With DFT-PBEsol, we obtain for an ordered Al₀.₅Ga₀.₅N(100) slab in P4̄m2 (7.9 Å film) a CBM depth below vacuum of 3.78 eV. Calculations on FeCo3 in P2/m with SevenNet-0 (machine-learned potential) (remark: without LO-TO splitting) yield a highest optical phonon frequency at Γ of 301 1/cm. With MACE-MPA-0 (machine-learned potential), we obtain for ordered PbCdSe₀.₅S₁.₅ in I4/mmm an average volume per atom of 24.8 Å³ per atom. Calculations on Al₂B₁₂CN₁₃ in P1 (close pair) with DFT (LDA) (remark: doubtful: it includes the strain energy of another functional's geometry) yield a pair association energy (negative favors association) of -1.411 eV. Calculations on neutral H in an interstitial position in cuprite (cuprous oxide) (24-atom cell, O-rich) with DFT-r2SCAN yield a defect formation enthalpy ΔH_f of 1.23 eV. With PET-OMat-S (machine-learned potential), we obtain for HfTiVN3 in Imm2 a VRH shear modulus G of 127.2 GPa, a Hill-averaged Young's modulus of 326.4 GPa, a Hill-averaged Poisson ratio of 0.283, a longitudinal sound velocity v_l (polycrystalline) of 6.968 km/s, a v_t (polycrystal) of 3.833 km/s and a Debye temperature (elastic) of 586.4 K. With optB88-vdW, we obtain for a sheet of BiSbTe3 in P2/m (1 layer) an IP of 5.35 eV. Calculations on W2Te3S in Cm with r2SCAN+rVV10 yield an average electron effective mass of 0.62 m_0.